Calculated properties

crystal; space group; method; energy loss at the strongest EEL peak by time-dependent density functional theory [eV]
fcc platinum; -; time-dependent r2SCAN; 34.2
MAB phase manganese aluminium boride; -; time-dependent r2SCAN; 23.1
monoclinic Y₅Ru₂O₁₂; C2/m; time-dependent r2SCAN; 36.8